DFT results

LC-ωPBE+SOC run on In3AlSbAs3 (space group R3m) finished: calculated E_g (direct) = 4.944 eV